Calculated properties

[r2SCAN+rVV10] AlGa3SbAs3 (P3m1): density = 5.04 g/cm³, energy above competing phases = 49 meV/atom, cohesive energy = 3.48 eV/atom
[r2SCAN+D4] AlTe3 (Ibam): density = 3.88 g/cm³, energy above competing phases = 162 meV/atom, states at Fermi level = 0.47 per eV per atom
[r2SCAN+rVV10] MgYLa2O5Cl (Pcca): density = 5.50 g/cm³, energy above competing phases = 123 meV/atom, cohesive energy = 6.49 eV/atom
[r2SCAN meta-GGA] Nb2TiSr2Tl2O10 (Fmm2): density = 6.67 g/cm³, cohesive energy = 5.96 eV/atom
[r2SCAN+rVV10] GeH2TeO6 (P1): density = 4.86 g/cm³, energy above competing phases = 71 meV/atom, cohesive energy = 4.05 eV/atom
[r2SCAN meta-GGA] Rh3CsO6 (C2/m): density = 6.53 g/cm³, energy above competing phases = 24 meV/atom, cohesive energy = 4.51 eV/atom, states at Fermi level = 0.20 per eV per atom
[r2SCAN meta-GGA] HgCaO2 (R-3m): density = 6.57 g/cm³, energy above competing phases = -111 meV/atom, cohesive energy = 3.97 eV/atom
[r2SCAN+U+rVV10] Ni2Tl3F7 (Cmmm): density = 8.02 g/cm³, energy above competing phases = 7 meV/atom
[r2SCAN+rVV10] Li3SiTe3 (C2/m): density = 3.96 g/cm³, cohesive energy = 3.20 eV/atom
[DFT (PBEsol)] Al7Ti12Si17 (Amm2): density = 3.98 g/cm³, energy above competing phases = 12 meV/atom, states at Fermi level = 0.39 per eV per atom
[r2SCAN meta-GGA] ZnNdAsO (R-3m): density = 6.57 g/cm³, energy above competing phases = 35 meV/atom
[r2SCAN+rVV10] VInI3 (P63/mmc): density = 5.18 g/cm³, energy above competing phases = 78 meV/atom, cohesive energy = 3.01 eV/atom